Formula & Symmetry & Method & Formation energy per atom [eV per atom] & experiment \\
\hline
Ba2BiSbO6 & R-3 & r²SCANh & -2.23 & - \\
K3ScBi2 & Ibam & r²SCAN+rVV10 & -0.65 & - \\
orthorhombic CaFe$_2$O$_4$ & C222$_1$, no. 20 & PBE & -1.79 & CaFe2O4 (Pnma): formation enthalpy -2.1862 eV/atom (298 K) \\
tetragonal UPt$_2$GaSi & P4/nmm, no. 129 & PBEsol & -0.69 & - \\